{"formula": "Sr3Al3NbSi2O14", "sg": "P321", "xc": "HSE06", "high-frequency dielectric constant": 3.01, "refractive index": 1.73, "linear birefringence": 0.033, "R (below Eg)": 0.072, "electronic dipole polarizability [Å³ per formula unit]": 28.1}